First-principles data

formula & symmetry & theory & remark & enthalpy of formation [eV atom⁻¹] \\
\hline
PdTa2S4TeSe & Cm & MS1 & doubtful: it includes the strain energy of another functional's geometry & -0.74 \\
Nb2Rh2InSb & I-42d & rVV10 & doubtful: it includes the strain energy of another functional's geometry & -0.31 \\
Cs2Na2LiBr5 & C2/m & WC & doubtful: it includes the strain energy of another functional's geometry & -1.96 \\
Mn3Ge2 & R-3m & DFT (LDA) & doubtful: it includes the strain energy of another functional's geometry & 0.08 \\
ordered Mg0.5Zn0.5Ag & Fm-3m & DFT (r2SCAN) & - & -0.13 \\
ScGe2TaO8 & I-4m2 & vdW-DF2 & - & -2.56 \\
Ag4Au2Cu & Immm & DFT (r2SCAN) & - & -0.01 \\
SrCaMg4O6 & C2 & SCAN & doubtful: it includes the strain energy of another functional's geometry & -2.92 \\
TaW4Mo & P2_1/m & DFT-PBEsol & - & -0.08 \\
MgCdZnS3 & P6_3mc & PET-OMAD-S (machine-learned potential) & - & -0.94 \\
Sr2InNbO6 & P21/c & DFT-PBEsol & - & -2.70 \\
Ba2NiO4 & I4/mmm & DFT (r2SCAN) & - & -2.08 \\